At the r2SCAN+rVV10 level, a C atom (bonded to 3 H and C; one of 4 alike) of intact adsorbed SiH3(NiPr2) on clean α-Al<sub>2</sub>O<sub>3</sub>(0001) (coverage 0.73 × 10¹⁴ cm⁻²) (remark: at best metastable, as a reacted form is lower) shows an internuclear distance of the carbon-hydrogen bond of 1.09 Å, a length of the C–C bond of 1.52 Å and a Δz above the uppermost heavy atom of the adsorbate-free surface of 2.7 Å. At the r2SCAN+rVV10 level, a C atom (bonded to 2 H and 2 C; C-C 1.53 Å; one of 4 alike) of gaseous (1,5-cyclooctadiene)(ethylcyclopentadienyl)iridium (Ir(EtCp)(cod)) (gas phase, single molecule) shows an internuclear distance of the carbon-hydrogen bond of 1.09 Å.